crystal  symmetry  theory  remark  mixing enthalpy with respect to Pcca BiGaO3 and Pcca BiAlO3 [meV/atom]
Bi2AlGaO6  Pcc2  mBEEF  doubtful: it includes the strain energy of another functional's geometry  1.808
Ga3AlBi4O12  P2, #3  HSE06  doubtful: it includes the strain energy of another functional's geometry  1.554